CsGaSbH in P3m1 / PBEsol / θ_D from elastic constants: 203.3 K
Ca2Ta2O7 in Fd-3m, at 7.5 GPa / r²SCAN (remark: doubtful: two programs disagree under PBEsol) / ε(0): 47.0 [observed: Ca2Ta2O7 (monoclinic weberite polytype) at ambient pressure: static permittivity 22.6 (ceramic, microwave frequency, corrected for porosity)]
SrMgSe2 in R-3m / r²SCAN / volume: 25.4 Å3/atom
AlPOTeSe2 in P1 / PBEsol / average electronic part of the relative permittivity: 7.021 / long-wavelength index of refraction (isotropic average): 2.650
CsSnFBr2 in P21/m / PET-MAD-S 1.6+D3(BJ) (machine-learned potential) / volume: 30.7 Å3/atom
V4Mo2N3 in C2 / PBEsol / average distance from the Mo site to its 3 nearest neighbors: 2.054 angstrom
Cr3WSi8 in C222 / HSE06 / volume: 11.9 Å3/atom
Ga4N3Sb in P3m1, on the lattice of Ga4N3As / BEEF-vdW / calculated electronic band gap: 0.00 eV